## amorphous Al2O3 with 7.2 OH per nm², reaction [CH3O3S]* + MoO2Cl2 → Cl* + [CH3O3S]MoO2Cl at a full inhibitor layer of methanesulfonic acid (bound by MeSO3H + OH* → CH3SO3* + H2O; 3.6 per nm²), 1.11 nm² cell, gas at 10 Pa
transition-state theory on rev-vdW-DF2//r2SCAN+rVV10 results
remark: not checked against measurements; from a constrained structure, not a true saddle; one patch of a glass that a learned potential made; the slab has a lower form; the true top may be higher; with estimated vibrations
activation energy for reaction out of the adsorbed state from the Arrhenius equation at 400 °C: 0.94 eV
lg(k/s⁻¹) for the reaction starting from the adsorbed state, 400 °C: 6.2
lg of the reactive collision probability at the surface at 400 °C: -7.0